DFT results

- Ru6Pd5Ni (space group #71): PBEsol density of states within about 0.4 eV of the Fermi level 1.416 states/eV per atom
- Fe3Si2 (space group #166): PBEsol density 6.145 g/cm³, mean distance to the nearest neighbour 2.370 Å, lattice constant a 4.834 Å, lattice constant c 17.92 Å, mean distance from the Si site to its 9 nearest neighbours 2.467 Å